## monoclinic Ca3Ir2Ge4(010) (#12), 8.6 Å film
optB88-vdW results
remark: doubtful: it includes the strain energy of another functional's geometry
surface energy: 1.05 J/m2

## rhombohedral CoPt2Cu(11-20) (#160), 5.3 Å film
HSE06 hybrid DFT results
remark: doubtful: it includes the strain energy of another functional's geometry
surface energy: 1.84 J/m2

## orthorhombic Ta3Al(001) (#63), 9.3 Å film
r2SCAN meta-GGA results
surface energy: 2.43 J/m2

## SrPtGe3 (I4mm), (100) surface, 4.5 Å film
rVV10 results
remark: doubtful: it includes the strain energy of another functional's geometry
surface energy: 0.74 J/m2

## InSnSb (P3m1), (11-20) surface, 6.4 Å film
HISS+SOC results
remark: doubtful: it includes the strain energy of another functional's geometry
surface energy: 0.33 J/m2

## orthorhombic AuCu5(100) (#65), 9.2 Å film
EAM (force field) results
surface energy: 1.42 J/m2

## cubic Ba6Sr2Pd(111) (#225), 14.4 Å film
HISS results
remark: doubtful: it includes the strain energy of another functional's geometry
surface energy: 0.27 J/m2

## tetragonal TaRu5Si4(110) (#123), 4.1 Å film
r2SCAN+D3(BJ)-ATM+SOC results
remark: doubtful: it includes the strain energy of another functional's geometry
surface energy: 2.41 J/m2

## tetragonal Sn2HgS3(100) (#139), 5.9 Å film
HSE06 hybrid DFT results
remark: doubtful: it includes the strain energy of another functional's geometry
surface energy: 0.41 J/m2

## rhombohedral Rh2Pd3(10-11) (#166), 9.4 Å film
HSE03 results
remark: doubtful: it includes the strain energy of another functional's geometry
surface energy: 1.82 J/m2

## vacancy-ordered double perovskite Rb2ZrCl6(111) (#225), 11.7 Å film
r2SCAN meta-GGA results
surface energy: 0.08 J/m2

## monoclinic NbW4(110) (#12), 12.7 Å film
HSE06 hybrid DFT results
remark: doubtful: it includes the strain energy of another functional's geometry
surface energy: 3.87 J/m2

## monoclinic AuAsTe(001) (#12), 6.6 Å film
HSE06 hybrid DFT results
remark: doubtful: it includes the strain energy of another functional's geometry
surface energy: 0.03 J/m2

## tetragonal Nb2Au(100) (#129), 5.0 Å film
DFT-LDA results
remark: doubtful: it includes the strain energy of another functional's geometry
surface energy: 2.52 J/m2

## rhombohedral ordered MgS0.5Te0.5(11-20) (#160), 12.8 Å film
r2SCAN+D4+SOC results
remark: doubtful: it includes the strain energy of another functional's geometry
surface energy: 0.42 J/m2

## orthorhombic WVO4(100) (#31), 7.0 Å film
HSE06 hybrid DFT results
remark: doubtful: it includes the strain energy of another functional's geometry
surface energy: 1.27 J/m2

## monoclinic Pd4Cu3Sn2(100) (#12), 8.0 Å film
DFT (PBEsol) results
surface energy: 1.49 J/m2

## tetragonal ordered Ta0.875Nb0.125(100) (#139), 9.3 Å film
r2SCAN+SOC results
remark: doubtful: it includes the strain energy of another functional's geometry
surface energy: 2.53 J/m2

## orthorhombic SrAg2GeS4(001) (#23), 11.4 Å film
r2SCAN meta-GGA results
surface energy: 0.39 J/m2

## Ru2Rh3Pt4 (C2/m), (100) surface, 10.9 Å film
PET-MAD-S 1.6 (machine-learned potential) results
surface energy: 2.80 J/m2

## Mn4Co3Ni (I4/mmm), (100) surface, 8.0 Å film
r2SCAN meta-GGA results
surface energy: 2.35 J/m2

## hexagonal Sc3RuAl3Sn2(10-10) (#189), 6.0 Å film
HISS results
remark: doubtful: it includes the strain energy of another functional's geometry
surface energy: 1.29 J/m2

## monoclinic CsAgTeS3(001) (#14), 12.2 Å film
DFT-LDA results
remark: doubtful: it includes the strain energy of another functional's geometry
surface energy: 0.58 J/m2

## NaCl-type KBr(001), 13.1 Å film
PET-OMat-S (machine-learned potential) results
surface energy: 0.10 J/m2

## InAlP2 (I-42d), (110) surface, 6.0 Å film
N12 results
surface energy: 0.81 J/m2

## β-UCdO4(010), 14.1 Å film
r2SCAN meta-GGA results
surface energy: 0.41 J/m2

## CaAlSi (I41md), (110) surface, 13.4 Å film
HSE06 hybrid DFT results
remark: doubtful: it includes the strain energy of another functional's geometry
surface energy: 0.92 J/m2

## hexagonal TiMnGaC(10-10) (#186), 5.1 Å film
DFT (PBEsol) results
surface energy: 2.49 J/m2

## monoclinic ordered In0.5Al0.5S(100) (#5), 10.0 Å film
DFT (PBEsol) results
surface energy: 0.13 J/m2

## tetragonal ordered Hf0.5Zr1.5Au(110) (#99), 9.2 Å film
DFT (PBEsol) results
surface energy: 1.92 J/m2

## monoclinic Ag2GeS3(010) (#9), 18.1 Å film
r2SCAN meta-GGA results
surface energy: 0.37 J/m2

## In4GaAs3Sb2 (R3m), (11-20) surface, 4.4 Å film
DFT (PBEsol) results
surface energy: 0.38 J/m2